Simulation summary

Q: What does LC-ωPBE-D3(BJ)/SMD//B3LYP-D4 give for the aqueous cleavage of the Ge-Ge bond of GeH3-GeH3 (a cluster model of germanium) by NH2O⁻ (3 more waters included explicitly, 1 mol dm⁻³ etchant, proceeds directly with no adduct) (remark: this method missed its lab check; ωB97M-V's barriers for Ge and SiGe are far above those from measured etch rates)?
A: The maximum Gibbs energy rise from the reactants or any minimum to a later transition state at 25 °C is 126.6 kJ mol⁻¹ and the log10 of the reaction rate per bond in 1/s from the Eyring equation at 25 °C with 1 M etchant is -9.4.

Q: What does PBE0-D3(BJ)/SMD//B3LYP-D4 give for the wet-etch step in which aqueous HF2⁻ breaks the Sc-N bond of the ScN cluster model ScF2(H2O)-NHSc(OH)2(H2O) (explicit solvation by 3 further H2O, 1 mol dm⁻³ etchant, mechanism in which the metal first coordinates the new ligand) (remark: this method missed its lab check; the metal has fewer neighbors than in many solids, so may react far more easily than its film; the metal may hold too few waters; ωB97M-V's barriers on metals are below measured ones; forms with a further bridge, which can be much lower, were left out)?
A: The maximum Gibbs energy rise from the reactants or any minimum to a later transition state at 25 °C is 35.7 kJ mol⁻¹ and the log10 of the reaction rate per bond in 1/s from the Eyring equation at 25 °C with 1 M etchant is 6.5.

Task: estimate the LC-ωPBE-D3(BJ)/SMD//B3LYP-D4 result for the aqueous cleavage of the Si-N bond of Si(NH2)2-NH in the ring Si(NH2)2NH(SiH2NH)3 (a cluster model of silicon nitride) by F⁻ (3 further explicit waters, etchant at 1 mol/L, an alternative to the lowest path found, associative path) (remark: this method missed its lab check; ωB97M-V's Si-N barriers are far below those from measured etch rates).
Answer: maximum Gibbs energy rise from the reactants or any minimum to a later transition state at 25 °C 92.6 kJ mol⁻¹

Q: What does ωB97M-V/SMD//B3LYP-D4 give for the aqueous oxidation of the Si-Sb bond of SiH2(OH)-SbH2 (a cluster model of antimony-doped silicon) by H2O2 with F⁻ (stepwise oxidation by 1 molar preassociated etchant with 3 added explicit waters) (remark: this method missed its lab check)?
A: The maximum Gibbs energy rise from the reactants or any minimum to a later transition state at 25 °C is 68.6 kJ mol⁻¹ and the lg(k/s⁻¹) per bond from Eyring theory at 25 °C and c(preassociated etchant) = 1 mol/L is 0.8.

Q: What does DLPNO-CCSD(T)/CBS//B3LYP-D4 plus ωB97M-V/SMD solvation give for water attack facilitated by H3PO4(aq) on the SiN_x model cluster Si(NH2)3-NH2 with rupture of the Si–N bond (with 3 extra explicit water molecules and 1 M etchant, via an associative route) (remark: this method missed its lab check; ωB97M-V's Si-N barriers are far below those from measured etch rates)?
A: The maximum Gibbs energy rise from the reactants or any minimum to a later transition state at 25 °C is 45.2 kJ mol⁻¹ and the log10 of the reaction rate per bond in 1/s from the Eyring equation at 25 °C with 1 M etchant is 4.9.

Q: What does ωB97M-V/C-PCM//B3LYP-D4 give for the cleavage of the Ge-H bond of GeH(SiH3)2-H (a cluster model of SiGe) by F⁻ with NH4⁺ in aqueous solution (3 extra explicit H2O, [preassociated etchant] = 1 M, direct route, no adduct) (remark: this method missed its lab check; ωB97M-V's barriers for Ge and SiGe are far above those from measured etch rates)?
A: The maximum Gibbs energy rise from the reactants or any minimum to a later transition state at 25 °C is 150.7 kJ mol⁻¹ and the lg(k/s⁻¹) per bond from Eyring theory at 25 °C and c(preassociated etchant) = 1 mol/L is -13.6.